Simulation summary

compound	space group	functional	average K Bader charge [e]	average Zr Bader charge [e]	average I Bader charge [e]	average Br Bader charge [e]
ZrK2I2Br4	C2/m, monoclinic	r2SCAN+rVV10	0.87	2.21	-0.62	-0.68